First-principles data

When a free-standing 0.43 nm diameter [110] nanowire of Mo3Si (space group Pm-3n) (7 atoms per repeat, as Mo5Si2) is calculated with PBEsol on rescaled r²SCAN geometries (remark: functionals differ widely on its moments), the largest atomic magnetic moment is 0.00 μB. When a substrate-free layer, 0.68 nm thick, parallel to the (112) plane of NbAs (space group I41md, tetragonal) (thickness: 6 atomic layers, termination: asymmetric (Nb on top), adsorbate: H (ordered, top side only), coverage: 3.2 atoms/nm²) is calculated with RPBE on rescaled r²SCAN geometries (remark: functionals differ widely on its moments), the largest atomic magnetic moment is 0.68 μB, the lowest atomic magnetic moment (negative if opposed to the largest) is -0.02 μB and the net sum of the atomic magnetic moments (per 13-atom cell) is 2.16 μB. When a freestanding [110]-oriented nanowire, 0.44 nm in diameter, of AlMo3 (space group Pm-3n, cubic) (7 atoms per unit cell, composition Al2Mo5) is calculated with DFT (r2SCAN) (remark: magnetic here, unlike the bulk, perhaps spuriously; functionals differ widely on its moments), the largest atomic magnetic moment is 1.23 μB, the lowest atomic magnetic moment (negative if opposed to the largest) is -1.15 μB and the net sum of the atomic magnetic moments (per 7-atom cell) is 0.17 μB. When a freestanding [100]-oriented nanowire, 0.59 nm in diameter, of Ni (space group Fm-3m, cubic) (periodic cell containing 9 atoms) is calculated with RPBE on rescaled PBEsol geometries, the largest atomic magnetic moment is 0.83 μB, the lowest atomic magnetic moment (negative if opposed to the largest) is 0.73 μB and the net sum of the atomic magnetic moments (per 9-atom cell) is 7.01 μB. When a substrate-free layer, 0.76 nm thick, parallel to the (10-10) plane of Ti (space group P63/mmc, hexagonal) (6-atomic-layer slab, Ti-terminated on both sides with an unrelaxed first interlayer spacing of 0.85 Å) is calculated with DFT (r2SCAN) (remark: a lower magnetic state may have been missed; the relaxation wasn't fully converged; magnetic here, unlike the bulk, perhaps spuriously; functionals differ widely on its moments), the largest atomic magnetic moment is 1.17 μB, the lowest atomic magnetic moment (negative if opposed to the largest) is -0.04 μB and the net sum of the atomic magnetic moments (per 6-atom cell) is 2.24 μB. When a substrate-free layer, 0.68 nm thick, parallel to the (11-20) plane of Ru (space group P63/mmc, hexagonal) (thickness: 5 atomic layers, adsorbate: O (ordered, top side only), coverage: 5 atoms/nm²) is calculated with PBEsol on rescaled r²SCAN geometries (remark: functionals differ widely on its moments), the largest atomic magnetic moment is 0.00 μB. We ran DFT (r2SCAN) on a freestanding [100]-oriented nanowire, 0.63 nm in diameter, of Al3Ru2 (space group I4/mmm, tetragonal) (7 atoms per unit cell, composition Al4Ru3) (remark: magnetic here, unlike the bulk, perhaps spuriously; its moments gain little, and may vanish with more k-points) and found that its largest atomic magnetic moment is 0.12 μB, its lowest atomic magnetic moment (negative if opposed to the largest) is 0.00 μB and its net sum of the atomic magnetic moments (per 7-atom cell) is 0.41 μB. We ran r²SCAN on rescaled PBEsol geometries on a substrate-free layer, 2.98 nm thick, parallel to the (10-10) plane of Co (space group P63/mmc, hexagonal) (28-atomic-layer slab, Co-terminated on both sides with an unrelaxed first interlayer spacing of 0.71 Å) (remark: a lower magnetic state may have been missed) and found that its largest atomic magnetic moment is 1.96 μB, its lowest atomic magnetic moment (negative if opposed to the largest) is 1.80 μB and its net sum of the atomic magnetic moments (per 28-atom cell) is 50.88 μB.